Simulation summary

Crystal  Space group  Case  Theory  Remark  Result  expt.
Pb3Sn3SeTe5(110) surface  No. 10  7.7 Å thick  hybrid DFT (HSE06)  -  theoretical minimum direct energy gap 1.114 eV  -
tetragonal yttrium oxychloride(100) surface  -  3.9 Å thick  HSE06@PBE  -  theoretical band gap E_g 6.57 eV  -
Rb2CuAuCl6  No. 139  -  hybrid DFT (HSE06)  -  theoretical band gap E_g 1.26 eV  -
CdSbO3  No. 146  neutral vacancy on the Sb sublattice (site 1 of 2), 30-atom supercell, referenced to the pure elements  DFT (r2SCAN)  doubtful  ΔE_f 1.97 eV  -
ordered Mg0.5Cd0.25Zn0.25Te  No. 160  -  DFT-PBEsol  -  bulk modulus K 40 GPa  -
Ta2Mn  I4/mmm  -  DFT (r2SCAN)  -  a-axis lattice constant 3.090 Å; length of lattice vector c 9.738 Å; density 14.89 g/cm³; mean nearest-neighbour distance 2.654 Å; minimum nearest-neighbour distance 2.654 Å  -
Heusler CeCu2In  -  Ag-for-Cu substitution, sublattice concentration 1/16  DFT-PBEsol  -  substitutional energy 0.09 eV  -
α-chromium  -  -  DFT (r2SCAN)  -  a-axis lattice constant 2.829 Å  a = 2.884 Å (synthetic)
MgCrGaS4  Imma  Sb substituting for S (next to 1 Cr, 2 Ga and 1 Mg), 1 in 16  DFT (r2SCAN)  doubtful  substitutional energy 3.20 eV  -
lithium borocarbide (LiBC)  No. 194  (11-20) surface plane, 8.2 Å thick  revTPSS  -  IP 4.48 eV  -
Y2PtTe  R3m  (11-20) surface, 6.2 Å film  MVS  -  IP 3.12 eV  -
AgIn5Sb(100) surface  No. 107  6.6 Å thick  hybrid DFT (HSE06)  doubtful: it includes the strain energy of another functional's geometry  surface energy γ 0.33 J/m²  -
Ag5Al2(0001) surface  No. 166  15.8 Å thick  DFT-PBEsol  -  surface energy γ 1.02 J/m²  -
Ca2Ni2Ge  C2/c  (010) surface, 11.0 Å film  SevenNet-l3i5 (machine-learned potential)  -  surface energy γ 0.80 J/m²  -
TiSi2C3  Imm2  -  optB86b-vdW  doubtful  hole eff. mass (directional harmonic avg.) 1.435 m_0  -
HfCuSn  No. 186  Ti-for-Hf substitution, sublattice concentration 1/12  SevenNet-l3i5 (machine-learned potential)  -  substitutional energy 0.20 eV  -
YAlGe  No. 139  Zn-for-Al substitution, sublattice concentration 1/10  optB88-vdW  doubtful: it includes the strain energy of another functional's geometry  substitutional energy -0.02 eV  -
lithium trivanadate (LiV3O8)  No. 11  Ge-for-vanadium substitution (5-fold site), sublattice concentration 1/12  DFT (LDA)  -  theoretical ε(lowest unoccupied) − ε(highest occupied) 0.000 eV  -
Fe  P6/mmm  -  DFT (LDA)  -  electronic density of states near the Fermi level (within about 0.2 eV) 1.488 states/eV per atom; Fermi velocity averaged over the Fermi surface 2.451 10⁵ m/s; spin polarization near E_F 18.25 %; max. atomic spin moment m_s 0.723 μB  Fe (γ, Fm-3m): ordered moment 0.7 μB (for Fe, neutron diffraction)
ScPdSi(001) surface  No. 62  7.5 Å thick  r2SCAN+SOC  -  surface energy γ 1.89 J/m²  -
NaH3N2C2O3  No. 11  F-for-O substitution (site 1 of 3), sublattice concentration 1/12  DFT-PBEsol  -  net spin magnetic moment per cell 1 μB; max. atomic spin moment m_s 0.297 μB  -
Sc4GeO8  No. 12  -  DFT-PBEsol  -  minimum optical phonon frequency ω_min at the Γ point (imaginary modes negative) 102.3 1/cm  -
Bi3AsSe3(010) surface  No. 11  4.2 Å thick  DFT-PBEsol  -  surface energy γ 0.28 J/m²  -
Mg3Cd3SeSTe4  No. 8  -  DFT-PBEsol  -  ΔE_f -0.71 eV per atom  -